Experimentally, MoC (phase not stated) has a work function of 3.8 eV. Calculations on the (11-20) surface of gamma-MoC (P-6m2) (5.8 Å film) with DFT (PBE) yield a vacuum work function of 4.21 eV.